First-principles data

Formula & System & Functional & Remark & Result \\
\hline
α-cristobalite SiO$_2$(101) slab bearing 4.9 single silanols (≡Si-OH) per square nanometer of surface & band of the symmetric C-H stretch of CH3 bonded to N (one mode per cell) at the reacting site after the step O-HfCl3* + MeNH2 → O-HfCl2(NHMe)* + HCl (earlier: HfCl4 binds at O-H and loses Cl as HCl), 1.6 nm² cell & r2SCAN+rVV10 & the product may have lower forms & mean length of the bonds involved in the stretch 1.094 Å; Cartesian interatomic force constant along the bond 29.4 eV/Å² \\
β-Si$_3$N$_4$(0001) (NH$_2$: 6.0 nm⁻², NH: 6.0 nm⁻²) & band of the Si-N stretch of NH2 bonded to Si (2 modes per cell) at the reacting site after the step N-H* + SiPh(OMe)3 → N-SiPh(OMe)2* + MeOH, 1.5 nm² cell & DFT (PBEsol) & the product may have lower forms & mean length of the bonds involved in the stretch 1.732 Å \\
bare Ru(0001) & band of the C-H stretch of CH3 bonded to N (the 2nd highest in wavenumber of 4 such; 4 modes per cell) at the reacting site after the step Ti(NMe2)4 → Ti(NMe2)3* + NMe2*, 1.0 nm² cell & r2SCAN+rVV10 & the product may have lower forms & mean length of the bonds involved in the stretch 1.102 Å; Cartesian interatomic force constant along the bond 27.3 eV/Å² \\
amorphous InGaZnO$_4$ with a surface OH density of 6.9 nm⁻² & band of the antisymmetric C-H stretch of CH3 bonded to C (6 modes per cell) at the reacting site before the step O-H* + O-SiH2(NHtBu)* → (O)2SiH2* + tBuNH2 (earlier: SiH2(NHtBu)2 binds at O-H and loses NHtBu as tBuNH2), 1.2 nm² cell & DFT (PBEsol) & one small patch, and a learned potential made the glass & mean length of the bonds involved in the stretch 1.104 Å \\